Calculated properties

HfZrO4 (Pc), F on O's site next to Sr on Hf's site, polar orthorhombic phase, Hf and Zr in alternate (001) planes, charge 0, spin 1/2, on the O site with 2 Hf and 1 Zr at a mean 2.11 Å, about C1 symmetry, nucleus: Sr with 1 F at 2.25 Å and 7 O at 2.31 to 3.13 Å, part of the defect, 4.67 Å from the atom with the most spin by PBEsol on HSE06 geometries (remark: this charge is never the stable one; the defect's images may have set the spin's place) => ⁸⁷Sr quadrupole coupling e²Qq/h -21.3 MHz, Voronoi spin population of the atom 0.008 electrons
m-HfO₂, silicon-strontium pair (SiHf–SrHf), charge -1, spin 1/2, about C1 symmetry, nucleus: Sr with 7 O at 2.27 to 2.61 Å, part of the defect, 4.41 Å from the atom with the most spin by PBEsol on HSE06 geometries (remark: this charge is never the stable one; the sign means little, as η is near 1) => ⁸⁷Sr quadrupole coupling e²Qq/h -93.7 MHz